| formula | symmetry | theory | result |
|---|---|---|---|
| RbKCd2P2 | P-3m1, trigonal | r²SCAN+rVV10 | rms thermal displacement of P atoms parallel to c at 298 K 0.178 Å; rms vibrational amplitude of phosphorus in a direction perpendicular to c at 298 K 0.098 Å |
| K3Eu(PO4)2 | P21/m | DFT (r2SCAN) | root-mean-square displacement of phosphorus atoms along a at 298 K 0.080 Å; u_rms(P) along b at 298 K 0.082 Å; rms thermal displacement of P atoms parallel to c at 298 K 0.074 Å; root-mean-square displacement of oxygen atoms along a at 298 K 0.116 Å; u_rms(O) along b at 298 K 0.122 Å; rms thermal displacement of O atoms parallel to c at 298 K 0.104 Å |
| benitoite-type BaSi4O9 | - | DFT (r2SCAN) | rms thermal displacement of Ba atoms parallel to c at 298 K 0.110 Å; rms vibrational amplitude of barium in a direction perpendicular to c at 298 K 0.083 Å; rms thermal displacement of Si atoms parallel to c at 298 K 0.059 Å; rms vibrational amplitude of silicon in a direction perpendicular to c at 298 K 0.058 Å; rms thermal displacement of O atoms parallel to c at 298 K 0.090 Å; rms vibrational amplitude of oxygen in a direction perpendicular to c at 298 K 0.079 Å |
| MnTiGeO6 | P42nm, tetragonal | r²SCAN+U | rms thermal displacement of Mn atoms parallel to c at 298 K 0.047 Å; rms vibrational amplitude of manganese in a direction perpendicular to c at 298 K 0.052 Å; rms thermal displacement of Ti atoms parallel to c at 298 K 0.053 Å; rms vibrational amplitude of titanium in a direction perpendicular to c at 298 K 0.063 Å; rms thermal displacement of Ge atoms parallel to c at 298 K 0.048 Å; rms vibrational amplitude of germanium in a direction perpendicular to c at 298 K 0.056 Å |